When Ge at the Si position (site 1 of 4) in SnSi4C5 [Cm] (1 in 12) is calculated with AM05 (remark: doubtful: it includes the strain energy of another functional's geometry), the substitution energy is 1.38 eV.

We ran PET-MAD-S 1.6 (machine-learned potential) on Sb at the Ge position in barium magnesium zinc germanide BaMg2Zn2Ge2 [R-3m] (1 in 8) and found that its substitution energy is -0.09 eV.

When Ta at the Ti position in spinel TiS2 (1 in 16) is calculated with HSE06 (remark: doubtful: it includes the strain energy of another functional's geometry), the substitution energy is 0.71 eV.

We ran PET-OMAD-S (machine-learned potential) on Pb at the In position (site 1 of 2) in Pd-In-Sn compound Pd12In3Sn [P4/mmm] (1 in 6) and found that its substitution energy is 0.58 eV.

We ran HSE06 on Zn at the Ge position in CdGeP2 chalcopyrite (1 in 8) (remark: doubtful: it includes the strain energy of another functional's geometry) and found that its substitution energy is 1.71 eV.

When Cd substituting for Ga in LaYPd5Ga2 [P4/mmm] (1 in 8) is calculated with SG4 (remark: doubtful: it includes the strain energy of another functional's geometry), the substitution energy is 1.48 eV.

We ran PBEsol on Te at the Po position in HgAl2Po4 [I-4] (1 in 20) and found that its substitution energy is -0.36 eV.

When Hf at the Ca position in Ca2Pd4Ge3Si [C222] (1 in 6) is calculated with PET-OMat-S (machine-learned potential), the substitution energy is 1.24 eV.

When Sb substituting for Si in CsKSiH6 [F-43m] (1 in 8) is calculated with LDA (remark: doubtful: it includes the strain energy of another functional's geometry), the substitution energy is 3.59 eV.

When O at the P position in barium palladium phosphide BaPd2P4 [I4/mmm] (1 in 16) is calculated with r²SCAN+D3(BJ), the substitution energy is -0.46 eV.

We ran HSE06 on Sn at the Si position in La2Fe2GeSi [P4mm] (1 in 4) (remark: doubtful: it includes the strain energy of another functional's geometry) and found that its substitution energy is 0.97 eV.

We ran r²SCAN on Al substituting for B in LaIr4B4 [P42/n] (1 in 16) and found that its substitution energy is 0.51 eV.

We ran SevenNet-0 (machine-learned potential) on P at the S position in Li4SSe [P4/mmm] (1 in 4) and found that its substitution energy is 2.33 eV.

When Rh at the Sn position in NiAs-type SnCu (1 in 16) is calculated with mBEEF (remark: doubtful: it includes the strain energy of another functional's geometry), the substitution energy is 1.40 eV.

When Rh at the Ti position in ramsdellite TiO2 [Pnma] (1 in 8) is calculated with HSE06 (remark: doubtful: it includes the strain energy of another functional's geometry), the substitution energy is 7.78 eV.

We ran mBEEF on Cd at the Mg position in Mg-Rh-Pt compound MgRh2Pt [P4/mmm] (1 in 8) (remark: doubtful: it includes the strain energy of another functional's geometry) and found that its substitution energy is 1.81 eV.